Calculated properties

FeCr2Se4(010) surface (C2/m), 9.0 Å film
functional: HSE12
remark: doubtful: it includes the strain energy of another functional's geometry
γ_surf: 0.79 J m-2

WMo10(100) surface (C2/m), 14.3 Å film
functional: r²SCAN+SOC
remark: doubtful: it includes the strain energy of another functional's geometry
γ_surf: 3.28 J m-2

CuAgBrCl3 (P1)
functional: r²SCAN+D3(BJ)
remark: doubtful: a missing or small moment may come from starting with too little spin, or none
electronic density of states near the Fermi level (within about 0.4 eV): 0.625 states/eV per atom

TiCoNiZn(110) surface (F-43m), 8.1 Å film
functional: LDA
remark: doubtful: it includes the strain energy of another functional's geometry
γ_surf: 2.23 J m-2

SnGe4S2Te3(11-20) surface (R3m), 8.1 Å film
functional: PBEsol
ionization energy: 4.76 eV

MgCoGe(100) surface (P4/nmm), 5.8 Å film
functional: r2SCAN
work function φ: 4.21 eV

Fe3CoAl4 (P4/mmm), Pb substituting for Al (next to 4 Co and 4 Fe), 1 in 16
functional: r2SCAN
remark: doubtful: a reported test of magnetic order or of stability may not show what is said of it
total magnetization of the cell: 7.357 μ_B

PbSnSTe(010) surface (P2_1/m), 4.3 Å film
functional: HSE06
electron affinity: 3.27 eV